| Crystal | Symmetry | System | Functional | Remark | Top optical phonon [cm-1] |
|---|---|---|---|---|---|
| KLiSnS2 | C2/m | at 3 GPa | PET-MAD-S 1.6+D3(BJ) (machine-learned potential) | without LO-TO splitting | 501 |